Calculated properties

[PBEsol] TiWSi in Pnma, #62, neutral titanium vacancy defect, 24-atom supercell, referenced to the pure elements: formation energy = 3.78 eV
[r2SCAN] CaLaCuTe3 in Cmcm, #63, neutral copper self-interstitial, 36-atom supercell, referenced to the pure elements: formation energy = 1.32 eV
[PBEsol] Pd5AuIn2 in I4/mmm, neutral Au vacancy, 32-atom cell, from the pure elements: formation energy = 1.40 eV
[MACE-MPA-0 (machine-learned potential)] CaNi4Sb2 in P4_2/mnm, #136, neutral interstitial hydrogen, 28-atom supercell, referenced to the pure elements: formation energy = -0.25 eV
[r2SCAN+SOC] ditungsten trinitride in Cm, #8, neutral nitrogen vacancy defect (site 2 of 4), 30-atom supercell, W-rich conditions (remark: doubtful: it includes the strain energy of another functional's geometry): formation energy = 1.81 eV
[HSE06] InGa4Al2P7 in R3m, #160, neutral phosphorus vacancy defect (site 1 of 7), 42-atom supercell, referenced to the pure elements (remark: doubtful: it includes the strain energy of another functional's geometry): formation energy = 3.69 eV
[PET-MAD-S 1.6 (machine-learned potential)] Ra2CdBi2 in Ibam, #72, neutral cadmium self-interstitial, 30-atom supercell, referenced to the pure elements: formation energy = 0.99 eV
[r2SCAN] TaTi2SnS8 in C2/m, neutral S vacancy (site 2 of 4), 24-atom cell, from the pure elements (remark: doubtful: it includes the strain energy of another functional's geometry): formation energy = 2.71 eV
[r2SCAN+SOC] LaRhNiSnSb in P4/nmm, #129, neutral antisite rhodium on the antimony sublattice, 30-atom supercell, referenced to the pure elements (remark: doubtful: it includes the strain energy of another functional's geometry): formation energy = 2.61 eV
[r2SCAN] Pd2Au3Cu in C2/m, #12, neutral antisite gold on the palladium sublattice (site 3 of 3), 36-atom supercell, referenced to the pure elements: formation energy = 0.15 eV
[r2SCAN] Ge2Si in C2, #5, neutral germanium vacancy defect (site 2 of 4), 24-atom supercell, Si-rich conditions: formation energy = 2.78 eV
[MACE-MPA-0 (machine-learned potential)] Zr5ZnSb3 in P6_3/mcm, #193, neutral antisite zinc on the zirconium sublattice (8-fold site), 36-atom supercell, referenced to the pure elements: formation energy = 1.53 eV
[r2SCAN] ZnTiNb2O8 in P2, #3, neutral titanium self-interstitial, 24-atom supercell, referenced to the pure elements: formation energy = -0.58 eV
[PBEsol] V7Ir in I4/mmm, #139, neutral iridium vacancy defect, 32-atom supercell, V-rich conditions: formation energy = 3.05 eV
[HSE06] Y2AuIn8 in P4/mmm, neutral In vacancy (site 1 of 3), 33-atom cell, from the pure elements (remark: doubtful: it includes the strain energy of another functional's geometry): formation energy = 0.88 eV
[PET-OMat-S (machine-learned potential)] TiNb2As in P1, #1, neutral niobium vacancy defect (14-fold site), 32-atom supercell, referenced to the pure elements: formation energy = 2.79 eV